Calculated properties

Q: What does BEEF-vdW give for Zr substituting for Zn in chalcopyrite ZnSnP2 (I-42d) (1 in 10)?
A: The net spin moment of the cell is 1.926 μB and the largest spin moment on one atom is 0.745 μB.

Task: estimate the r2SCAN+rVV10 result for Ba1 Ca1 Pb1 (P4/nmm).
Answer: volume 39.0 Å³/atom

Task: estimate the DFT-PBEsol result for Cl on the S site (Cl_{S}) (site 1 of 2) in cadmium sulphide (Pmmn) (1 in every 12 substituted).
Answer: substitution energy 0.74 eV

Q: What does DFT-PBEsol give for Al on the Zn site (Al_{Zn}) in Cd3 S1 Se3 Zn1 (Amm2) (1 in every 4 substituted)?
A: The substitution energy is 0.37 eV.

Q: What does TM give for a Ba1 Ga1 Pt1(100) slab (P4/nmm) (11.6 Å thick film)?
A: The density of states within about 0.2 eV of the Fermi level is 0.739 states/eV per atom.

Task: estimate the DFT-HSE06 result for a hexagonal cesium vanadium trichloride(10-10) slab (12.4 Å thick film) (remark: not the ground state).
Answer: calculated band gap 3.29 eV

Task: estimate the DFT-PBEsol result for a Ga1 Hf5(010) slab (Cmmm) (6.5 Å thick film).
Answer: work function 4.13 eV

Task: estimate the MS-PBEl result for Lu on the Pd site (Lu_{Pd}) (site 1 of 2) in TiAl3-type Pd3In (I4/mmm) (6.67% Lu doping).
Answer: density of states within about 0.4 eV of the Fermi level 0.391 states/eV per atom

Q: What does MACE-MPA-0 (machine-learned potential) give for Pd2 Sr1 Zr1 (P4/mmm)?
A: The bulk modulus is 65 GPa.

Task: estimate the DFT-r2SCAN result for a Fe2 Ga3(0001) slab (P-3m1) (14.6 Å thick film).
Answer: work function 4.82 eV

Task: estimate the PET-OMAD-S (machine-learned potential) result for In5CN4 (I4/m).
Answer: volume 12.8 Å³/atom

Task: estimate the DFT-HSE06 result for an As1 Na2 Tl1(010) slab (P21/m) (6.8 Å thick film).
Answer: ionization energy 3.78 eV

Task: estimate the r2SCAN+D3(BJ) result for Sr2Cu3O5 (Cmmm).
Answer: formation energy -1.70 eV/atom

Task: estimate the DFT (LDA) result for the (11-20) surface of CaCu2As2 (P-3m1) (4.0 Å film) (remark: doubtful: it includes the strain energy of another functional's geometry).
Answer: surface energy 0.81 J/m2

Task: estimate the OFR2 result for C2 N1 Ti8 (C2/m) (remark: doubtful: it includes the strain energy of another functional's geometry).
Answer: formation energy -0.74 eV/atom

Q: What does TASK give for a sheet of Hf3Zr2S5Se5 (Cm) (1 layer)?
A: The electron affinity is 4.75 eV.

Task: estimate the HISS+SOC result for Ag1 Sc1 Te2 (P-3m1).
Answer: calculated band gap 0.92 eV

Task: estimate the DFT-PBEsol result for Nb2 Re1 Se8 W1 (Pmm2).
Answer: density of states within about 0.4 eV of the Fermi level 0.526 states/eV per atom, spin polarisation near the Fermi level 1.11 % and largest spin moment on one atom 0.111 μB

Task: estimate the DFT-PBEsol result for a C2 In1 Sn1 Ti4(11-20) slab (P-6m2) (7.8 Å thick film).
Answer: surface energy 2.35 J/m2

Q: What does vdW-DF2 give for a 2H-barium nickelate(11-20) slab (11.2 Å thick film)?
A: The ionization energy is 5.21 eV.

Q: What does OFR2 give for Ti substituting for Cr in C11b Cr2Al (I4/mmm) (1 in 18)?
A: The density of states within about 0.4 eV of the Fermi level is 0.763 states/eV per atom.

Q: What does DFT-PBEsol give for an ordered Mg0.5Zn0.5Te(110) slab (I-42d) (20.0 Å thick film)?
A: The ionization energy is 5.49 eV.

Q: What does DFT-r2SCAN give for a neutral Pd-site vacancy (V_{Pd}) (site 4 of 4) in In2 Pd9 Sb1 (P4/mmm) (24 atoms per supercell, pure elements as reference)?
A: The formation energy is 0.96 eV.

Task: estimate the HSE06+D3 result for P on the O site (P_{O}) (site 3 of 3) in F2 O3 Te2 (P-1) (1 in every 12 substituted).
Answer: lattice constant a 5.456 Å, lattice constant b 6.347 Å, lattice constant c 7.083 Å, mean distance from the doped site to its 2 nearest neighbours 2.503 Å and change in volume per atom 7.606 %